With DFT (r2SCAN), we obtain for monoclinic ordered CdS$_{0.5}$Se$_{0.5}$ in C2/m a relative energy E$_{rel}$ (reference: I41/amd ordering) of 0.259 meV per atom.
With r²SCANh, we obtain for orthorhombic ordered PbS$_{0.5}$Te$_{0.5}$ in Cmmm (remark: doubtful: it includes the strain energy of another functional's geometry) a relative energy E$_{rel}$ (reference: I41/amd ordering) of -23.43 meV per atom.